Compound & Case & Method & Remark & Quadrupole coupling C_Q of ⁶⁷Zn [MHz] \\
\hline
melt-quenched amorphous InGaZnO4 (quench rate 270 K/ps) & Zn atom (bonded to 6 O; 3.37 Å from the defect) at interstitial H (charge +1; as a hydroxyl; nearest metals Ga at 2.4 Å, Zn at 2.5 Å, Zn at 2.6 Å, In at 2.9 Å and Zn at 2.9 Å) & HSE06 on r2SCAN geometries & such values missed their lab check; a learned potential made the glass; includes a lasting rearrangement of the glass & -12.4 \\